Computed values

Formula, Space group, System, Method, d(Bi–O) for the 5th–6th nearest O atoms [Å], Bi–O stretching force constant for the 5th to 6th nearest O atoms [eV/Å²]
β-Ga2O3, #12, "Bi substitutional on Ga, uncharged, at the octahedral gallium position", r²SCAN, 2.37, 3.0